Simulation summary

SnSi2N2 (space group Cmc21); DFT (r2SCAN); crystal density: 4.19 g/cm3; signed distance to the hull of all other phases (positive above): 182 meV atom⁻¹; cohesion energy: 5.15 eV/atom
W2N3 (space group P-62m); DFT (r2SCAN); atomic volume: 11.2 Å³/atom
Na4TeO5 (space group P-1); DFT (r2SCAN); bulk modulus K: 66 GPa
ScSbO4 (space group I41md); DFT (r2SCAN); crystal density: 5.39 g/cm3; cohesion energy: 5.52 eV/atom
HgSiN (space group P-3m1); r²SCAN+rVV10; plasma frequency along the a axis: 5.59 eV; unscreened plasma frequency along b: 5.59 eV; intraband plasma frequency for c-axis polarisation: 1.01 eV; maximum directional plasma frequency ωp,max: 5.59 eV
Ta3Re2B2(170) surface (space group Cmmm); DFT (r2SCAN); electron work function: 4.74 eV
Na2AuSb (space group Cmcm); r²SCAN+rVV10; magnetic moment per atom: 0.00 Bohr magnetons per atom
MgBeSiS4 (space group I-4); DFT (r2SCAN); magnetic moment per atom: 0.00 Bohr magnetons per atom
Ba6CoIn2Ta3O18 (space group R-3m); r²SCAN+rVV10; heat of formation: -2.98 eV/atom
HoCuO3 (space group Pnma); r²SCAN+U with independent particles and r²SCAN+U's gap, at long wavelengths; long-wavelength birefringence in the independent-particle approximation: 0.925; n(0) (IPA): 3.12
SnSiO4 (space group P21); DFT (r2SCAN); heat of formation: -2.33 eV/atom
PaOs3B(100) surface (space group Pm-3m); DFT (r2SCAN); surface energy σ: 2.70 J/m^2
CsDySb2Te5 (space group Pnma); Boltzmann equation in r²SCAN+rVV10; wave-like tunneling fraction of the lattice thermal conductivity at 300 K from r2SCAN with van der Waals corrections: 28 %; anisotropy factor κ_lat(max)/κ_lat(min) at T = 300 K from the BTE with the r2SCAN meta-GGA: 2.68; lattice thermal conductivity along the least conductive direction at 300 K (BTE, r2SCAN): 0.35 W m⁻¹ K⁻¹; r2SCAN+vdW average phonon linewidth-to-frequency ratio at 300 K: 4.6 %; BTE-calculated mean phonon thermal conductivity κph at 300 K using the r²SCAN functional: 0.59 W m⁻¹ K⁻¹
chalcopyrite lithium indium telluride; hybrid DFT (HSE06); calculated energy gap: 2.32 eV; vs observed: band gap = 1.5 eV (tetragonal, direct)
Sc4O3 (space group Cmmm), spin-orbit: if heavy; isotropic Eliashberg theory in r²SCAN; Tc (iso. Eliashberg, r2SCAN, incl. any SOC correction): 8.4 K
CsLi3Mg3Bi2Se2 (space group I-4m2); r²SCAN+rVV10; crystal density: 4.55 g/cm3; signed distance to the hull of all other phases (positive above): 37 meV atom⁻¹; cohesion energy: 2.91 eV/atom